Simulation summary

hexagonal CaGa<sub>2</sub> (P6<sub>3</sub>/mmc) was studied in SevenNet-l3i5 (machine-learned potential), where its highest Gamma-point phonon wavenumber of the calculated cell equals 203.9 1/cm.